Simulation summary

Crystal & Case & Theory & Remark & Result \\
\hline
Zn/Si co-substituted AlN in the layered hexagonal phase, kept flat, with cation-site fractions of 8.33% and 8.33%, respectively & in-plane lattice fixed to that of wurtzite (0001) at -1% biaxial strain, one Al₄₀Zn₄Si₄N₄₈ special quasirandom structure & r2SCAN+rVV10 & - & average Bader charge per Al atom 2.52 e; average Bader charge per Zn atom 1.11 e; average Bader charge per Si atom 3.18 e; average Bader charge per N atom -2.46 e \\
antipolar Pbca phase of HfO₂ with Al substituted on 6.25% of the cation sites and 1.56% of the O sites vacant for charge compensation & in-plane lattice fixed to the polar phase's (001) plane at -1% biaxial strain, most stable orientation of this phase, one Hf₃₀Al₂O₆₃ special quasirandom structure & r2SCAN+rVV10 & - & average Bader charge per Al atom 2.60 e; average Bader charge per Hf atom 2.72 e; average Bader charge per O atom -1.38 e \\
Ga-doped layered hexagonal AlN (16.7% of cation sites, layers held flat) & 0 GPa, Al₄₀Ga₈N₄₈ quasirandom supercell, single configuration & r2SCAN+rVV10 & - & average Bader charge per Al atom 2.53 e; average Bader charge per Ga atom 1.74 e; average Bader charge per N atom -2.40 e \\
calcium and tantalum co-doped AlN, rocksalt phase, at 4.17% and 2.08% of the cation sites, respectively & 0 GPa, Al₄₅Ca₂TaN₄₈ quasirandom supercell, single configuration & r2SCAN+rVV10 & - & average Bader charge per Al atom 2.54 e; average Bader charge per Ta atom 2.68 e; average Bader charge per Ca atom 1.36 e; average Bader charge per N atom -2.49 e \\
cubic rocksalt (B1) Al₀.₇₅Sc₀.₂₅N with 4.17% indium substitution on the cation sublattice & 0 GPa, Al₃₄Sc₁₂In₂N₄₈ quasirandom supercell, single configuration & r2SCAN+rVV10 & - & average Bader charge per Al atom 2.53 e; average Bader charge per Sc atom 1.90 e; average Bader charge per In atom 1.70 e; average Bader charge per N atom -2.33 e \\
wurtzite AlN with Ca on 16.7% of the cation sites and Ti on 16.7% of the cation sites & (0001) film at -2% biaxial strain, one quasi-random Al32Ca8Ti8N48 cell & r2SCAN+rVV10 & - & average Bader charge per Al atom 2.49 e; average Bader charge per Ca atom 1.42 e; average Bader charge per Ti atom 2.01 e; average Bader charge per N atom -2.23 e \\
monoclinic (P21/c) Hf0.5Zr0.5O2 with Al on 6.25% of the cation sites and compensating vacancies on 1.56% of the O sites & clamped to the polar phase's (111) plane at -2% biaxial strain, in its own lowest orientation, one quasi-random Hf15Zr15Al2O63 cell & r2SCAN+rVV10 & the monoclinic phase is strongly distorted & average Bader charge per Al atom 2.59 e; average Bader charge per Hf atom 2.72 e; average Bader charge per Zr atom 2.69 e; average Bader charge per O atom -1.37 e \\
wurtzite AlN with Mg on 25% of the cation sites and Zr on 25% of the cation sites, with the dopants filling whole columns along c & stress-free, Al24Mg12Zr12N48 cell & r2SCAN+rVV10 & - & average Bader charge per Al atom 2.49 e; average Bader charge per Mg atom 1.70 e; average Bader charge per Zr atom 2.30 e; average Bader charge per N atom -2.25 e \\